Ni$_{3}$CuSi$_{6}$ in R-3m / DFT (r2SCAN) / Bader partial charge averaged over Ni sites -1.04 e / Bader partial charge averaged over Cu sites -0.03 e / Bader partial charge averaged over Si sites 0.52 e